{"formula": "GaNi3Co4", "sg": "#139", "case": "same cell size and shape as Pt4Ni3Ga", "xc": "GGA-PBEsol", "net moment [μB per atom]": 1.03}
{"formula": "Ti10B5CSi4", "sg": "#6", "case": "under uniaxial strain of +0.5% in the [100] direction", "xc": "r²SCAN+D3(BJ)", "volume [Å³ per atom]": 13.1}